aqueous oxidation of the Si-H bond of Si(SiH3)(CH3)(OH)-H (a cluster model of silicon with carbon) by H2O2, 3 further explicit waters, etchant at 1 mol/L, multistep oxidation by ωB97M-V/SMD//B3LYP-D4 (remark: this method missed its lab check) → gas-phase electronic energy component of the Gibbs free energy of activation at 25 °C 15.4 kJ/mol, implicit solvation term in ΔG‡ (25 °C) 51.7 kJ/mol, contribution of the zero-point energy change to the free energy of activation at 25 °C -1.0 kJ/mol, thermal enthalpy term in the activation free energy at 25 °C -3.8 kJ/mol, ΔG‡ − ΔH‡ at 25 °C (entropic term, −TΔS‡) 58.9 kJ/mol
reaction of [Ru(H2O)6]²⁺ with C3H4N2 in water to give [Ru(C3H4N2)(H2O)5]²⁺ and H2O, ligand, in any protonation state: imidazole by ωB97M-V/SMD//B3LYP-D4 with no outer waters (remark: this method missed its lab check; the method's mean absolute error on like measurements is 8.1 log units) → common logarithm of the equilibrium binding constant at 25 °C 9.2, standard reaction free energy ΔG° at 25 °C -52.5 kJ/mol
clean Rh(111), C atom (in C4H4S; bonded to H, C and S, and to Rh of the surface) of reacted thiophene (rearranged), coverage 1.01 per nm² by PBEsol ΔSCF on r²SCAN+rVV10 geometries (remark: its lab check passed, but had no case like this; other products may be lower) → Fermi-referenced C 1s XPS binding energy calibrated to a single measured peak 284.23 eV
zinc-blende InP (F-43m), Mo on In's site, charge +1, 2 unpaired electrons, no free-carrier scattering, 1e20 defects/cm³, 300 K, relaxation-time approximation by r²SCAN + T-matrix and Boltzmann transport (remark: this method missed its lab check on dopants that give free carriers; the defect's scattering is probably a little low; leaves out scattering by the defect's spin or reorientation) → frequency below which phonons carry 50% of the heat 1.3 THz, MFP at the 50% point of the phonon thermal conductivity accumulation function 540 nm
α-cristobalite SiO2(101) surface with 4.9 single silanol groups per nm², Mo atom (in Cl4Mo; bonded to 4 Cl, and to O of the surface) of the adsorbed product of the step O-H* + MoCl5 → O-MoCl4* + HCl, coverage 0.61 per nm² by r²SCAN ΔSCF on r²SCAN+rVV10 geometries (remark: not checked against measurements; the product may have lower forms; less sure, as electrons probably drifted into a level that the hole pulls down; about the mean of a spin-split line; functionals disagree widely; less sure for a transition metal in a compound) → core-level Mo 3d5/2 binding-energy shift (relative to Mo bonded to 6 C in gaseous hexacarbonylmolybdenum) 3.74 eV, final-state (screening) part of the Mo 3d5/2 shift (relative to Mo bonded to 6 C in gaseous hexacarbonylmolybdenum) -0.56 eV
the reaction AlH3(N(CH3)3)* → AlH2(N(CH3)3)* + H* on Al-terminated RuAl(100) precovered with 14.9 Al per nm², 1.07 nm² cell by harmonic transition-state theory on r²SCAN+rVV10//rev-vdW-DF2 (remark: the same calculation in rev-vdW-DF2 missed its lab check on clean surfaces' barriers; a bond is so stretched that an adsorbate may be little more than its pieces; an adsorbed state may be short-lived; the layer is metastable; may be too fast, as any rise to the separated fragments isn't counted) → decadic logarithm of the forward rate coefficient in s⁻¹ at 200 °C 12.3, decadic logarithm of the forward rate coefficient in s⁻¹ at 300 °C 12.2, decadic logarithm of the forward rate coefficient in s⁻¹ at 400 °C 12.2
reaction Ru(CH2CHCHCH)(PhEt)* → Ru(PhEt)* + CH2CHCHCH* on Ru(10-15), PhEt: ethylbenzene by harmonic transition-state theory on optB88-vdW//rev-vdW-DF2 (remark: the same calculation in rev-vdW-DF2 missed its lab check on barriers) → decadic logarithm of the forward rate coefficient in s⁻¹ at 200 °C 8.8, decadic logarithm of the forward rate coefficient in s⁻¹ at 300 °C 9.6, decadic logarithm of the forward rate coefficient in s⁻¹ at 400 °C 10.1, log10 of the reverse rate coefficient in s⁻¹ per surface site at 300 °C, for unit coverages of the reacting species 8.8
CsCl-type RhAl(110) / about 10 Å of melt-quenched TaN / CsCl-type RhAl(110) junction, mean of 3 small samples, listed from the bottom up, close-packed rows parallel by r²SCAN + Landauer transport (remark: this method missed its lab check on sharp joins of pure metals; a learned potential made the glass) → area-normalized resistance 10.7 fΩ m²
o-Hf0.5Zr0.5O2(100)/a-Al2O3 heterostructure, O atom (bonded to 2 Al at 1.77 to 1.93 Å and 1 Zr at 2.15 Å; 2.4 Å from the defect's centre; 1.0 Å into the amorphous Al2O3 from the interface) at interstitial H (charge -1; 2.3 Å into the amorphous Al2O3 from the interface) in a stack by r²SCAN ΔSCF on HSE06 geometries (remark: atoms' shifts narrowly missed their lab check; one small model of the interface; the alloy is an ordered stand-in; includes a wider rearrangement of the stack; atoms move off their sites; includes this model's interface dipole) → core-level O 1s binding-energy shift (relative to the mean line inside the orthorhombic Hf0.5Zr0.5O2 without the defect) -0.06 eV
a-HfO2 with a surface OH coverage of 6.7 per nm², reaction SiMe3(NHSiMe3) → SiMe3* + NHSiMe3* (SiMe3(NHSiMe3) = hexamethyldisilazane), 1.19 nm² cell, gas at 10 Pa by transition-state theory on rev-vdW-DF2//r²SCAN+rVV10 (remark: this method missed its lab check on sticking probabilities; one patch of a glass that a learned potential made; with estimated vibrations) → log10 of the rate constant from the adsorbed state in s⁻¹ at 250 °C -1.8
gaseous HfCl4(SMe2)⁻, doublet, anion of: tetrachloro(dimethyl sulfide)hafnium by ωB97X-D3(BJ) → highest Cl Hirshfeld spin population 0.07, Hirshfeld spin population on the dimethyl sulfide ligand 0.10
S substituting for Si at the Σ5 (310)[001] symmetric tilt grain boundary in fluorite NiSi2, one solute atom per 0.92 nm² by RPBE (remark: not checked against measurements; the fracture surfaces are metastable; the cut leaves faces that lie above the crystal's plain ones) → Rice-Wang change in work of separation per solute atom, solute left in its as-cleaved position (negative if embrittling) -0.84 eV